DFT results

| formula | space group | case | functional | vacuum work function [eV] |
|---|---|---|---|---|
| HfPt2Au | - | (110) film, about 12 Å thick, with Cu for the outermost Au | PBEsol | 4.63 |
| Cu4PdY5 | P4/mmm | (110) face, 9.7 Å film | HISS | 3.24 |
| η-AuSn4 | Ccce | (010) face, 17.6 Å film | r2SCAN | 4.14 |
| LaAgSb2 | P4/nmm | (100) surface, 6.6 Å film | WC | 4.19 |